derived from a calculation of effective masses (r²SCAN on HSE06+D3's structure, without spin-orbit coupling) predicts that rhombohedral AsI3 in R-3 has a ⟨m*⟩(heavier carrier)/⟨m*⟩(lighter carrier) in r2SCAN of 1.55.